Computed values

- TiVFeCo in F-43m, Nb substituting for Ti, 1 in 8: PBEsol electronic DOS in a window of about ±0.4 eV centered on the Fermi energy 1.103 states/eV per atom, degree of spin polarisation around EF 37.47 %, total spin moment ms of the cell 14.75 μ_B, highest spin moment of any atom 1.075 μ_B
- Ti2NbIn intermetallic in Fm-3m, No. 225, substitutional Zr impurity at the Ti site, site fraction 1/16: HSE12s electronic DOS in a window of about ±0.4 eV centered on the Fermi energy 0.748 states/eV per atom
- Ru3RhPt intermetallic in P3m1, No. 156, substitutional Pd impurity at the Rh site (next to 6 Rh and 6 Ru), 16.7% Pd-doped: r²SCAN+D3(BJ)-ATM electronic DOS in a window of about ±0.4 eV centered on the Fermi energy 1.049 states/eV per atom
- UCo2Si2 (uranium cobalt silicide) in Fmmm, No. 69: LDA electronic DOS in a window of about ±0.4 eV centered on the Fermi energy 1.744 states/eV per atom, highest spin moment of any atom 1.022 μ_B
- WAl4 intermetallic in Cm, No. 8, substitutional Na impurity at the W site (11-fold site), site fraction 1/6: PBEsol electronic DOS in a window of about ±0.4 eV centered on the Fermi energy 0.268 states/eV per atom
- Zr2Ni12Si7 (zirconium nickel silicide) in P-3, No. 147, substitutional As impurity at the Si site (6-fold site), site fraction 1/14: r²SCAN+SOC electronic DOS in a window of about ±0.4 eV centered on the Fermi energy 0.520 states/eV per atom
- Pd2AuSe3 (palladium gold selenide) in P-3m1, No. 164: TM electronic DOS in a window of about ±0.4 eV centered on the Fermi energy 0.348 states/eV per atom
- Ti2GaC MAX phase: r²SCAN+D3(BJ)-ATM electronic DOS in a window of about ±0.4 eV centered on the Fermi energy 0.354 states/eV per atom
- Hf3Ge in P1, neutral Ge vacancy, 32-atom cell: HSE06 electronic DOS in a window of about ±0.4 eV centered on the Fermi energy 0.631 states/eV per atom
- InBi4Se7 (indium bismuth selenide) in P-3m1, No. 164, neutral Se monovacancy (site 3 of 4), supercell size: 36 atoms: r²SCAN+SOC electronic DOS in a window of about ±0.4 eV centered on the Fermi energy 0.341 states/eV per atom
- In8Bi4Se3S in C222, No. 21: AM05 electronic DOS in a window of about ±0.4 eV centered on the Fermi energy 0.330 states/eV per atom
- AuCu I, substitutional Si impurity at the Au site, site fraction 1/16: PBEsol electronic DOS in a window of about ±0.4 eV centered on the Fermi energy 0.303 states/eV per atom